Calculated properties

r²SCAN run on Au₂Bi (I4/mmm, #139) finished: density of states at the Fermi energy = 0.34 per eV per atom
r²SCAN run on ZrGeAs (P4/nmm) finished: density of states at the Fermi energy = 0.30 per eV per atom
r²SCAN run on Heusler Pd₂TiSn (Fm-3m, #225) finished: density of states at the Fermi energy = 0.57 per eV per atom
r²SCAN run on ZrPdGa2 (P4/mmm) finished: density of states at the Fermi energy = 0.46 per eV per atom
r²SCAN run on CaMn2Al9 (P6/mmm) finished: density of states at the Fermi energy = 0.20 per eV per atom
r2SCAN+U+rVV10 run on Cu₂AsCl₆ (C2/c, #15) finished: density of states at the Fermi energy = 0.36 per eV per atom
r²SCAN run on Ni₄Pd₂Pt₃ (C2/m, #12) finished: density of states at the Fermi energy = 1.12 per eV per atom
r²SCAN run on Tb4Mg3Co2 (P2/m) finished: density of states at the Fermi energy = 0.68 per eV per atom
r²SCAN run on Ba₂SrCa₇ (Cmmm, #65) finished: density of states at the Fermi energy = 0.74 per eV per atom
r²SCAN run on Y3Zn4Sn4 (Immm) finished: density of states at the Fermi energy = 0.29 per eV per atom
r²SCAN run on Sr₂Pt₄As₃ (I-4m2, #119) finished: density of states at the Fermi energy = 0.54 per eV per atom
r²SCAN run on La₂MgAl (P4/mmm, #123) finished: density of states at the Fermi energy = 0.89 per eV per atom